DFT results

AlIrHfBa (F-43m) was studied in DFT (r2SCAN) (remark: without LO-TO splitting), where its ω_max(Γ) equals 235 1/cm.

Within PET-OMat-S (machine-learned potential), D022 Ni3Ta (I4/mmm) (under biaxial strain of -2.4% in the (001) plane) (remark: without LO-TO splitting) is found to have an ω_max(Γ) of 264 1/cm.

AlHf4N2Te (P-6m2) was studied in MACE-MPA-0 (machine-learned potential) (remark: without LO-TO splitting), where its ω_max(Γ) equals 415 1/cm.

Within DFT (r2SCAN), CoMn (Pm-3m) (remark: without LO-TO splitting) is found to have an ω_max(Γ) of 279 1/cm.

Within PET-OMat-S (machine-learned potential), ordered In0.8Ga0.2P0.6As0.4 (Imm2) (remark: without LO-TO splitting) is found to have an ω_max(Γ) of 315 1/cm.

Within MACE-MPA-0 (machine-learned potential), Al3CuIr (I4mm) (remark: without LO-TO splitting) is found to have an ω_max(Γ) of 321 1/cm.

Within MACE-MPA-0 (machine-learned potential), Ba2Au2Sn (Immm) (-1.5% biaxial strain in the (100) plane) (remark: without LO-TO splitting) is found to have an ω_max(Γ) of 91 1/cm.

Ba3LaO4 (C2/m) (-3% biaxial strain in the (001) plane) was studied in DFT (r2SCAN) (remark: without LO-TO splitting), where its ω_max(Γ) equals 384 1/cm.